DFT results

An isolated 3.11 nm thick (110) slab of copper dialuminide (I4/mcm) (29-layer slab, Al-terminated on both sides, outermost Al–Al interlayer spacing 1.35 Å before relaxation, ordered O adlayer on the top surface at 4.9 atoms/nm²) was studied in r²SCAN (remark: not checked against measurements), where its energy of adsorption per oxygen atom from 1/2 O2, negative when bound, neglecting zero-point vibrations equals -4.38 eV.